Calculated properties

Q: What does optB88-vdW give for neutral H in an interstitial position in Cd₅ZnTe₆ (Pm) (24-atom supercell, elemental reference states)?
A: The defect formation enthalpy ΔH_f is 1.56 eV.

Q: What does HSEsol+SOC give for a (1 1 0)-oriented surface of MgRuGa (I4mm) (slab thickness = 9.0 Å)?
A: The E_vac − E_F is 4.29 eV.

Task: estimate the DFT (LDA) result for a (1 0 0)-oriented surface of TiCu₄ (I4/m) (slab thickness = 5.8 Å).
Answer: average DOS within approximately ±0.2 eV of the Fermi level 0.871 states/eV per atom

Q: What does DFT-PBEsol give for a (112̄0)-oriented surface of Mg₄Ag₃Sn (R3̄m) (slab thickness = 9.5 Å)?
A: The E_vac − E_F is 3.97 eV.

Task: estimate the DFT-PBEsol result for a (0 1 0)-oriented surface of ordered In₀.₂Ga₀.₂Al₀.₆Sb (Cm) (slab thickness = 8.8 Å).
Answer: surface energy per unit area 0.57 J/m2

Q: What does WC give for a (0 1 0)-oriented surface of La₆CO₅ (C2/m) (slab thickness = 5.5 Å)?
A: The average DOS within approximately ±0.2 eV of the Fermi level is 0.756 states/eV per atom.

Task: estimate the DFT-PBEsol result for VSi₂O₆ (C2/c).
Answer: average volume per atom 11.4 Å^3/atom

Task: estimate the PET-OMat-S+D3(BJ) (machine-learned potential) result for neutral interstitial As in CsMg₂Cd₂As₃ (Pmmm) (32-atom supercell, elemental reference states).
Answer: defect formation enthalpy ΔH_f 1.88 eV